First-principles data

non-crystalline In–Ga–Zn oxide with [In]:[Ga]:[Zn] = 1:1:2, O atom (bonded to 1 Ga and 3 Zn; 3.88 Å from the defect) at an O vacancy (charge 0; the missing O was bonded to 1 Ga and 3 Zn; nearest metals Ga at 1.4 Å, Zn at 1.7 Å, Zn at 2.0 Å, Zn at 2.2 Å and In at 2.9 Å) by DFT-r2SCAN (remark: such values missed their lab check; a learned potential made the glass) -> ¹⁷O quadrupole coupling constant (C_Q) -2.66 MHz, asymmetry parameter η of the electric field gradient tensor 0.75
amorphous InGaZnO<sub>4</sub> (a-InGaZnO<sub>4</sub>), O atom (bonded to 1 In and 3 Ga; to 1 In and 2 Ga without the defect; 3.63 Å from the defect) at an O vacancy (charge +2; the missing O was bonded to 1 In, 1 Ga and 2 Zn; nearest metals Zn at 2.2 Å, Zn at 2.4 Å, In at 2.4 Å, Ga at 3.0 Å and In at 3.6 Å) by DFT-r2SCAN (remark: such values missed their lab check; a learned potential made the glass; includes a lasting rearrangement of the glass) -> ¹⁷O quadrupole coupling constant (C_Q) 3.04 MHz, asymmetry parameter η of the electric field gradient tensor 0.83
amorphous In-Ga-Zn oxide (In:Ga:Zn = 1:3:2), O atom (bonded to 1 In, 1 Ga and 1 Zn; 3.08 Å from the defect) at an O vacancy holding one H (charge +1; as H on metal; the missing O was bonded to 1 In and 2 Ga; nearest metals Ga at 1.9 Å, Ga at 1.9 Å, In at 2.7 Å, Zn at 3.4 Å and In at 3.5 Å) by LAK on r2SCAN geometries (remark: such values missed their lab check; a learned potential made the glass) -> ¹⁷O quadrupole coupling constant (C_Q) 4.30 MHz
amorphous gallium zinc oxide with an atomic Ga:Zn ratio of 5:1, O atom (bonded to 3 Ga; 2.67 Å from the defect) at interstitial H (charge -1; as H on metal; nearest metals Ga at 1.6 Å, Ga at 2.4 Å, Ga at 2.9 Å, Ga at 3.0 Å and Zn at 3.1 Å) by DFT-r2SCAN (remark: such values missed their lab check; a learned potential made the glass; usually not the lowest form at this charge) -> ¹⁷O quadrupole coupling constant (C_Q) 3.93 MHz, asymmetry parameter η of the electric field gradient tensor 0.68
amorphous In<sub>2</sub>O<sub>3</sub> (a-In<sub>2</sub>O<sub>3</sub>), O atom (bonded to 5 In; to 4 In without the defect; 2.51 Å from the defect) at an O vacancy holding one H (charge +1; as H on metal; the missing O was bonded to 4 In; nearest metals In at 1.8 Å, In at 2.6 Å, In at 2.6 Å, In at 3.6 Å and In at 3.6 Å) by HSE06 on r2SCAN geometries (remark: such values missed their lab check; a learned potential made the glass; includes a lasting rearrangement of the glass) -> ¹⁷O quadrupole coupling constant (C_Q) 2.98 MHz
amorphous gallium zinc oxide with an atomic Ga:Zn ratio of 2:1, O atom (bonded to 2 Ga and 1 Zn at 1.82 to 1.99 Å), melt-quench model no. 2, without defects by LAK on r2SCAN geometries (remark: such values missed their lab check; a learned potential made the glass) -> ¹⁷O quadrupole coupling constant (C_Q) 5.94 MHz
non-crystalline In–Ga–Zn oxide with [In]:[Ga]:[Zn] = 4:2:3, O atom (bonded to 1 In, 1 Ga and 1 Zn; to 3 In and 1 Zn without the defect; 2.40 Å from the defect) at interstitial H (charge -1; as a hydroxyl; nearest metals In at 2.4 Å, In at 2.5 Å, Ga at 2.9 Å, Ga at 2.9 Å and In at 3.1 Å) by HSE06 on r2SCAN geometries (remark: such values missed their lab check; a learned potential made the glass; it may ionize in a larger cell; metals trap two of the electrons, and in HSE06 such forms are almost never as stable as charge +1; includes a lasting rearrangement of the glass) -> ¹⁷O quadrupole coupling constant (C_Q) 6.24 MHz
non-crystalline In–Ga–Zn oxide with [In]:[Ga]:[Zn] = 5:1:3, O atom (bonded to 1 Ga and 2 Zn; 2.90 Å from the defect) at an O vacancy (charge 0; the missing O was bonded to 2 In and 2 Zn; nearest metals In at 1.4 Å, Zn at 1.8 Å, Zn at 2.6 Å, In at 2.6 Å and Zn at 3.1 Å) by DFT-r2SCAN (remark: such values missed their lab check; a learned potential made the glass) -> ¹⁷O quadrupole coupling constant (C_Q) 4.82 MHz, asymmetry parameter η of the electric field gradient tensor 0.64
non-crystalline In–Ga–Zn oxide with [In]:[Ga]:[Zn] = 2:1:1, O atom (bonded to 4 In; 3.97 Å from the defect) at interstitial H (charge -1; as a hydroxyl; nearest metals Ga at 2.4 Å, In at 2.7 Å, In at 2.9 Å, Zn at 2.9 Å and In at 3.1 Å) by LAK on r2SCAN geometries (remark: such values missed their lab check; a learned potential made the glass; the structure isn't a minimum in HSE06; it may ionize in a larger cell; metals trap two of the electrons, and in HSE06 such forms are almost never as stable as charge +1; includes a lasting rearrangement of the glass) -> ¹⁷O quadrupole coupling constant (C_Q) 2.21 MHz
amorphous In-Ga-Zn oxide (In:Ga:Zn = 1:3:6), O atom (bonded to 2 In and 2 Zn; 2.76 Å from the defect) at an O vacancy (charge +2; the missing O was bonded to 1 In and 2 Zn; nearest metals In at 2.3 Å, Zn at 2.6 Å, Zn at 2.9 Å, Zn at 2.9 Å and Zn at 3.1 Å) by DFT-r2SCAN (remark: such values missed their lab check; a learned potential made the glass) -> ¹⁷O quadrupole coupling constant (C_Q) -4.36 MHz, asymmetry parameter η of the electric field gradient tensor 0.46
amorphous indium zinc oxide with an atomic In:Zn ratio of 1:1, O atom (bonded to 4 In; 3.08 Å from the defect) at interstitial H (charge -1; as H on metal; nearest metals Zn at 1.7 Å, In at 1.8 Å, Zn at 2.5 Å, In at 2.8 Å and Zn at 3.3 Å) by DFT-r2SCAN (remark: such values missed their lab check; a learned potential made the glass; usually not the lowest form at this charge) -> ¹⁷O quadrupole coupling constant (C_Q) 2.25 MHz, asymmetry parameter η of the electric field gradient tensor 0.79
non-crystalline In–Ga–Zn oxide with [In]:[Ga]:[Zn] = 4:1:1, O atom (bonded to 3 In; 3.88 Å from the defect) at an O vacancy holding two H (charge +2; as one H on metal and a hydroxyl; the missing O was bonded to 2 In, 1 Ga and 1 Zn; nearest metals In at 1.6 Å, Ga at 2.4 Å, In at 2.5 Å, Zn at 2.8 Å and In at 3.7 Å) by DFT-r2SCAN (remark: such values missed their lab check; a learned potential made the glass) -> ¹⁷O quadrupole coupling constant (C_Q) 3.98 MHz, asymmetry parameter η of the electric field gradient tensor 0.56
non-crystalline In–Ga–Zn oxide with [In]:[Ga]:[Zn] = 3:1:1, O atom (bonded to 4 In; 3.08 Å from the defect) at an O vacancy holding one H (charge +1; as H on metal; the missing O was bonded to 2 In, 1 Ga and 1 Zn; nearest metals Ga at 1.9 Å, In at 2.4 Å, In at 2.5 Å, Zn at 2.6 Å and In at 3.4 Å) by DFT-r2SCAN (remark: such values missed their lab check; a learned potential made the glass) -> ¹⁷O quadrupole coupling constant (C_Q) -1.94 MHz, asymmetry parameter η of the electric field gradient tensor 0.72
amorphous In-Ga-Zn oxide (In:Ga:Zn = 1:1:4), O atom (bonded to 4 Zn; to 3 Zn without the defect; 3.21 Å from the defect) at interstitial H (charge -1; as a hydroxyl; nearest metals In at 2.5 Å, Zn at 2.7 Å, Zn at 2.7 Å, Zn at 2.7 Å and Zn at 2.7 Å) by HSE06 on r2SCAN geometries (remark: such values missed their lab check; a learned potential made the glass; metals trap two of the electrons, and in HSE06 such forms are almost never as stable as charge +1; includes a lasting rearrangement of the glass) -> ¹⁷O quadrupole coupling constant (C_Q) 2.53 MHz
non-crystalline In–Ga–Zn oxide with [In]:[Ga]:[Zn] = 3:2:1, O atom (bonded to 3 In and 1 Zn at 1.94 to 2.41 Å), melt-quench model no. 2, without defects by DFT-r2SCAN (remark: such values missed their lab check; a learned potential made the glass) -> ¹⁷O quadrupole coupling constant (C_Q) 2.42 MHz, asymmetry parameter η of the electric field gradient tensor 0.83
non-crystalline In–Ga–Zn oxide with [In]:[Ga]:[Zn] = 3:1:2, O atom (bonded to 3 In and 1 Zn at 1.97 to 2.60 Å), melt-quench model no. 3, without defects by r2SCAN with semicore states (remark: such values missed their lab check; a learned potential made the glass) -> ¹⁷O quadrupole coupling constant (C_Q) 3.04 MHz
amorphous In-Ga-Zn oxide (In:Ga:Zn = 2:2:1), O atom (bonded to 1 In, 1 Ga and 2 Zn; 3.64 Å from the defect) at interstitial H (charge +1; as a hydroxyl; nearest metals Ga at 2.2 Å, Ga at 2.5 Å, Ga at 2.7 Å, In at 2.8 Å and Ga at 3.3 Å) by DFT-r2SCAN (remark: such values missed their lab check; a learned potential made the glass; the sign means little, as η is near 1) -> ¹⁷O quadrupole coupling constant (C_Q) -3.72 MHz, asymmetry parameter η of the electric field gradient tensor 0.97
amorphous indium zinc oxide with an atomic In:Zn ratio of 1:3, O atom (bonded to 1 In and 3 Zn; 2.73 Å from the defect) at interstitial H (charge -1; as H on metal; nearest metals Zn at 1.7 Å, Zn at 1.7 Å, Zn at 2.9 Å, In at 2.9 Å and Zn at 3.1 Å) by HSE06 on r2SCAN geometries (remark: such values missed their lab check; a learned potential made the glass; usually not the lowest form at this charge; the sign means little, as η is near 1) -> ¹⁷O quadrupole coupling constant (C_Q) -2.46 MHz
amorphous indium zinc oxide with an atomic In:Zn ratio of 1:2, O atom (bonded to 2 In and 2 Zn; 2.88 Å from the defect) at interstitial H (charge -1; as H on metal; nearest metals Zn at 1.6 Å, In at 2.0 Å, Zn at 2.3 Å, Zn at 2.8 Å and In at 3.3 Å) by HSE06 on r2SCAN geometries (remark: such values missed their lab check; a learned potential made the glass; usually not the lowest form at this charge) -> ¹⁷O quadrupole coupling constant (C_Q) 4.24 MHz
amorphous Ga-Zn oxide (Ga:Zn = 1:5), O atom (bonded to 4 Zn; 2.68 Å from the defect) at interstitial H (charge -1; as H on metal; nearest metals Zn at 1.6 Å, Zn at 1.8 Å, Zn at 1.9 Å, Zn at 3.3 Å and Zn at 3.4 Å) by DFT-r2SCAN (remark: such values missed their lab check; a learned potential made the glass; usually not the lowest form at this charge) -> ¹⁷O quadrupole coupling constant (C_Q) 1.71 MHz, asymmetry parameter η of the electric field gradient tensor 0.69
amorphous In-Ga oxide (In:Ga = 2:1), O atom (bonded to 3 In; 2.55 Å from the defect) at interstitial H (charge -1; as H on metal; nearest metals In at 1.8 Å, In at 2.2 Å, In at 2.5 Å, In at 3.0 Å and In at 3.2 Å) by LAK on r2SCAN geometries (remark: such values missed their lab check; a learned potential made the glass; usually not the lowest form at this charge; includes a lasting rearrangement of the glass) -> ¹⁷O quadrupole coupling constant (C_Q) -4.56 MHz
non-crystalline In–Ga–Zn oxide with [In]:[Ga]:[Zn] = 5:1:6, O atom (bonded to 4 In; 3.82 Å from the defect) at an O vacancy holding two H (charge 0; as two H on metals; the missing O was bonded to 1 In, 1 Ga and 1 Zn; nearest metals Zn at 1.9 Å, Ga at 1.9 Å, In at 2.3 Å, Zn at 3.4 Å and Zn at 3.5 Å) by HSE06 on r2SCAN geometries (remark: such values missed their lab check; a learned potential made the glass) -> ¹⁷O quadrupole coupling constant (C_Q) 2.15 MHz
amorphous indium gallium oxide with an atomic In:Ga ratio of 3:1, O atom (bonded to 4 In at 2.08 to 2.23 Å), melt-quench model no. 3, without defects by HSE06 on r2SCAN geometries (remark: such values missed their lab check; a learned potential made the glass) -> ¹⁷O quadrupole coupling constant (C_Q) -2.46 MHz
non-crystalline In–Ga–Zn oxide with [In]:[Ga]:[Zn] = 10:1:1, O atom (bonded to 3 In and 1 Zn at 2.07 to 2.34 Å), melt-quench model no. 3, without defects by LAK on r2SCAN geometries (remark: such values missed their lab check; a learned potential made the glass; the sign means little, as η is near 1) -> ¹⁷O quadrupole coupling constant (C_Q) -1.41 MHz